Formula	Case	Theory	Remark	Result
O vacancy in the vicinity of the a-InGa₃Zn₂O₈/a-Al₂O₃ interface	4-coordinated site (all Al) in amorphous Al₂O₃, 5.2 Å away from interface 1	HISS	one site in one model; one charge is only metastable; a lower structure may be missing; the same calculation in HSE06 missed its lab check	transition level above valence band of amorphous InGa3Zn2O8 (+2/+1) 4.31 eV; transition level above valence band of amorphous InGa3Zn2O8 (+2/0) 4.32 eV
O vacancy in the vicinity of the a-InGa₃Zn₂O₈/a-HfO₂ interface	layer: amorphous InGa₃Zn₂O₈, distance from interface 2: 0.7 Å, bonded atoms: 1 Ga + 1 Hf + 1 Zn	DFT-r2SCAN	one site in one model; one charge is only metastable; not converged with the cell's size; a lower structure may be missing; the same calculation in HSE06 missed its lab check	transition level above valence band of amorphous InGa3Zn2O8 (+2/+1) 2.86 eV